Computed values

Within HSE06-D3(BJ)//r2SCAN+rVV10, the reaction Hf(NMe2)4 → HfC8H24N4(H)* (in which the surface's O-H bond parts, with what it took from the surface in brackets; Hf(NMe2)4 = tetrakis(dimethylamido)hafnium) at a full inhibitor layer of aniline (bound by aniline + OH* → C6H6N* + H2O; 4.2 per nm²) on amorphous HfO2 with 6.7 OH per nm² (1.19 nm² cell) (remark: not checked against measurements; a product has no bond to the surface, and might desorb; one patch of a glass that a learned potential made) is found to have a reaction energy (from the separated reactants to the adsorbed products) of -0.45 eV. Within r2SCAN+rVV10//rev-vdW-DF2, the reaction Ir(acac)(CO)2* → Ir(CO)2* + acac* on Al/Ir-terminated IrAl(110) (acac: acetylacetonate) (remark: this method puts whole depositions too far uphill) is found to have a reaction energy (each species adsorbed separately) of -0.50 eV. Pca21-phase Hf0.5Zr0.5O2 doped with 6.25% Ga and 6.25% Sc (cation-site basis) and containing 3.12% compensating O vacancies (O-site basis) (0 GPa, Hf14Zr14Ga2Sc2O62 quasirandom supercell, single configuration) was studied in DFT (LDA) (remark: not checked against measurements; a more distorted form of the stress-free polar phase is lower), where its lattice constant a equals 5.182 Å, its lattice constant b equals 4.993 Å and its lattice constant c equals 5.014 Å. BF(ads) on B-precovered Mo(321) with an B areal density of 23.4 × 10^14 cm⁻² (surface cell area 1.11 nm²) was studied in RPBE//rev-vdW-DF2 (remark: the same calculation in rev-vdW-DF2 missed its lab check on clean surfaces; the layer has a lower arrangement that the search missed), where its formation energy (against BH3(g), HF(g) and H2(g)) equals -2.02 eV and its change in adsorption energy from the clean surface (positive if weaker) equals 0.32 eV. Within harmonic transition-state theory on r2SCAN+rVV10//rev-vdW-DF2, the reaction tmeda* → CH3N(CH3)CH2CHN(CH3)CH3* + H* on Si-terminated CoSi2(111) (tmeda: tetramethylethylenediamine) (remark: the same calculation in rev-vdW-DF2 missed its lab check on barriers) is found to have a log10 of the forward rate constant in s⁻¹ (200 °C) of 3.3, a log10 of the forward rate constant in s⁻¹ (300 °C) of 5.0, a log10 of the forward rate constant in s⁻¹ (400 °C) of 6.2, a log10 of the backward rate constant in s⁻¹ (300 °C, per site at unit coverages) of 2.6 and a log10 of the reaction probability per collision from the gas (300 °C) of 0.0. Within DFT (r2SCAN), an oxygen self-interstitial (O(i)) in ZnGaInO4 in P2/m (row-ordered Ga/Zn, charge state 0, C1 symmetry (close to Cs)) is found to have a bond length O-O (at the defect) of 1.447 Å and a net spin moment of 0 μB. Within hybrid DFT (HSE06), an aluminum–vacancy defect pair (AlSi–VN) in sinoite (Si2N2O) (charge +1, spin 1/2, about C1 symmetry, nucleus: N with 3 Si at 1.69 to 1.74 Å, 1.69 Å from the atom with the most spin) (remark: this charge is never the stable one; not fully relaxed) is found to have an isotropic ¹⁴N hyperfine coupling a of 12.5 MHz, an axial ¹⁴N hyperfine coupling b (A∥ = a + 2b) of 2.87 MHz, a quadrupole coupling eQVzz/h of ¹⁴N of -2.26 MHz, a field-gradient asymmetry η of 0.27, a net spin on the atom (in its Voronoi cell) of 0.053 electrons and a net s spin on the atom (in its PAW sphere) of 0.005 electrons. A vacant hafnium site (VHf) in HfSiO4 in I4_1/amd (charge -1, spin 1/2, about C1 symmetry, nucleus: Hf with 8 O at 2.10 to 2.26 Å, 4.55 Å from the atom with the most spin) was studied in hybrid DFT (HSE06) (remark: this charge is never the stable one; the isotropic part lacks core polarization), where its principal ¹⁷⁷Hf hyperfine value (smallest in size) equals -1.07 MHz, its principal ¹⁷⁷Hf hyperfine value (middle in size) equals -1.21 MHz and its principal ¹⁷⁷Hf hyperfine value (largest in size) equals -1.28 MHz. The band of the wag of SiH2 bonded to two Ge (2 modes per cell) at the reacting site before the step H* + H* → H2(g) (with both atoms from the first of two neighbouring top atoms that aren't dimerised (SiH-H and SiH-H); each site atom also has an outer H) on H-covered Ge(001)-2×1, with its top layer of Si (2.6 nm² cell) was studied in DFT-PBEsol (remark: not checked against measurements), where its infrared intensity (per cell, field normal to the surface) equals 0.0 km/mol. Within DFT-PBEsol, TiO2:Sc,Ta (rutile, 1 Sc_Ti + 1 Ta_Ti in 8 f.u.) (lowest in energy of the arrangements tried, relaxed to σij = 0, P1 space group, indexed on the ideal rutile cell with a ≤ b) (remark: not checked against measurements; functionals give different space groups; the cell is polar, so this may be a frozen ferroelectric's response; undoped rutile TiO2 comes out much too soft; includes local shifts around the defects) is found to have an ionic polarization from formal charges of 4.8 μC/cm². an isolated pair of neutral Tc atoms (lowest electronic state found, relative to the separate atoms) was studied in scalar-relativistic PBE0 (remark: not checked against measurements), where its interaction energy (0.3 Å apart) equals 10913.5 eV, its interaction energy (0.35 Å apart) equals 7465.7 eV, its interaction energy (0.4 Å apart) equals 5234.6 eV, its interaction energy (0.45 Å apart) equals 3676.5 eV, its interaction energy (0.5 Å apart) equals 2664.7 eV and its interaction energy (0.6 Å apart) equals 1510.0 eV. the conversion of aqueous [Cu(H2O)6]²⁺ to [Cu(HO2)(H2O)4]⁺ with uptake of one HO2⁻ and loss of 2 H2O (ligand, in any protonation state: peroxide) was studied in ωB97M-V/SMD//B3LYP-D4 with no outer waters (remark: this method missed its lab check; the method's mean absolute error on like measurements is 8.1 log units), where its log10 of the binding constant at 25 °C equals 16.0 and its standard Gibbs energy of reaction at 25 °C equals -91.4 kJ/mol.